CuAu-ordered Ga0.5Al0.5As (space group P-4m2), Mn in an interstitial position (Mn_{i}), chemically ordered alloy; r2SCAN with HSE06 band edges (remark: a lower state may be missing; such peaks were too low in GaN); peak emission energy Eem for hole capture at charge +1 (if radiative) 0.46 eV
tetragonal ordered Mg0.5Zn0.5Se (space group P-4m2), Au dopant on a Mg site (AuMg), chemically ordered alloy; r2SCAN+rVV10 with HSE06 band edges + a polaron self-interaction correction (remark: such peaks were too low in GaN; this method missed its lab check on levels); Eem (radiative e⁻ capture, initial charge 0) 1.25 eV